First-principles data

With DD-r2SCAN, we obtain for a nearest-neighbor B(Si)–B(Si) pair in 4H-SiC (ground-state structure at each charge state q) (remark: not checked against measurements) a (0/-1) charge transition level above the VBM of 1.03 eV, a ∂(ε(0/-1) − E_VBM)/∂P of -2 meV/GPa and a rate of change with pressure of E_C − E_T for the (0/-1) level of 5 meV/GPa.
Calculations on an Ag(Ti) center in rutile (TiO2) (total magnetization (μB): 1 for q = -2, 0 for q = -3) with r2SCAN (remark: depends on the cell's size; this method missed its lab check) yield a (-2/-3) charge transition level above the VBM of 1.15 eV and a (-2/-3) charge transition level below the CBM of 1.07 eV.
Calculations on N on Si's site in β-Si3N4 (P63/m) (net spin 1 μB at charge 0 and 0 μB at charge -1, in a metastable form at charge -1) with HSE06 yield a (0/-1) charge transition level above the VBM of 2.33 eV and a (0/-1) charge transition level below the CBM of 3.44 eV.
Calculations on a Mg(Ga) center in monoclinic Ga2O3 (ground-state structure at each charge state q) with HSEsol (remark: not checked against measurements) yield a (0/-1) charge transition level above the VBM of 0.71 eV, a ∂(ε(0/-1) − E_VBM)/∂P of -5 meV/GPa and a rate of change with pressure of E_C − E_T for the (0/-1) level of 49 meV/GPa. When Ga2O3 (β, C2/m) is measured, the defect level above the valence band is 1.05 eV (for Mg, acceptor, peak specific to Mg doping, approximate, PICTS).
Calculations on a nearest-neighbor W(Hf)–V(Hf) pair in HfZrO4 (Pc) (chemically ordered alloy, most stable configuration at every charge state) with DD-r2SCAN (remark: not checked against measurements) yield a (-2/-3) charge transition level above the VBM of 4.06 eV, a ∂(ε(-2/-3) − E_VBM)/∂P of 14 meV/GPa and a rate of change with pressure of E_C − E_T for the (-2/-3) level of 0 meV/GPa.
Calculations on a F(i) center in c-In2O3 (ground-state structure at each charge state q) with DD-r2SCAN (remark: the same atoms are lower as another defect; not checked against measurements) yield a (+1/0) charge transition level above the VBM of 0.70 eV, a ∂(ε(+1/0) − E_VBM)/∂P of -9 meV/GPa and a rate of change with pressure of E_C − E_T for the (+1/0) level of 45 meV/GPa.
Calculations on Cr on Mo's site beside O on S's site in free-standing monolayer 2H-MoS2 with HSE06 (remark: such values missed their lab check) yield a (+1/0) charge transition level above the VBM of -0.08 eV, a (+1/0) charge transition level below the CBM of 2.30 eV, a defect level ε(+1/0) with respect to the vacuum level of -6.45 eV, a (0/-1) charge transition level above the VBM of 1.62 eV, a (0/-1) charge transition level below the CBM of 0.60 eV and a defect level ε(0/-1) with respect to the vacuum level of -4.75 eV.
Calculations on a N(i) center in cubic CaF2 with r2SCAN with HSE06 band edges (remark: a lower state may be missing; the carriers may be the host's own; a charge may not be stable; the host's gap may be too narrow) yield a (+2/+1) charge transition level above the VBM of 1.70 eV and a (+2/+1) charge transition level below the CBM of 7.74 eV.
With r2SCAN+rVV10 + spin-orbit coupling, we obtain for In-for-W substitution in a freestanding 2H-phase WS2 monolayer (remark: such values missed their lab check) a (+1/0) charge transition level above the VBM of -0.11 eV, a (+1/0) charge transition level below the CBM of 1.82 eV, a defect level ε(+1/0) with respect to the vacuum level of -5.83 eV, a (0/-1) charge transition level above the VBM of 0.94 eV, a (0/-1) charge transition level below the CBM of 0.77 eV and a defect level ε(0/-1) with respect to the vacuum level of -4.78 eV.
With HSE06, we obtain for Mo interstitial inside the layer of free-standing monolayer 2H-MoTe2 (remark: the defect holds the carrier little better than the perfect sheet does; such values missed their lab check) a (-1/-2) charge transition level above the VBM of 1.74 eV, a (-1/-2) charge transition level below the CBM of -0.17 eV and a defect level ε(-1/-2) with respect to the vacuum level of -3.48 eV.
With r2SCAN with HSE06 band edges, we obtain for a C(Ta) center in ferroelectric LiTaO3 (R3c) (remark: the host's gap is unsure; the carriers probably lie mostly on the host's atoms; this method missed its lab check) a (+3/-1) charge transition level above the VBM of 1.69 eV and a (+3/-1) charge transition level below the CBM of 3.75 eV.
Calculations on a Ru(Al) center in AlN (total magnetization (μB): 1 for q = +2, 0 for q = +1) with DD-r2SCAN yield a (+2/+1) charge transition level above the VBM of 1.29 eV and a (+2/+1) charge transition level below the CBM of 5.36 eV.